At the r2SCAN+rVV10 with HSE06 band edges level, R-3m NaHoS2(10-14) on Pm-3m BaSnO3(100) (remark: 4f levels left out) shows a valence band step from BaSnO3 to NaHoS2 of 1.89 eV and a conduction band step from BaSnO3 to NaHoS2 of 2.42 eV.
According to r2SCAN+rVV10 with HSE06 band edges, scheelite-type CaZnF4(001) deposited on orthorhombic GeSe(001) has a valence band step from GeSe to CaZnF4 of -5.52 eV and a conduction band step from GeSe to CaZnF4 of 0.967 eV.
According to r2SCAN+rVV10 with HSE06 band edges, cubic Xe(111) deposited on cubic Na2Se(111) has a valence band step from Na2Se to Xe of -3.60 eV and a conduction band step from Na2Se to Xe of 0.421 eV.
At the r2SCAN+rVV10 with HSE06 band edges level, orthorhombic Ca3SiO(001) deposited on cubic GaN(110) shows a valence band step from GaN to Ca3SiO of 2.85 eV and a conduction band step from GaN to Ca3SiO of 0.404 eV.